| Formula | Space group | Theory | Average volume per atom [Å³/atom] |
|---|---|---|---|
| GaAlAsSb | Pmm2 | r²SCAN+D3(BJ) | 25.5 |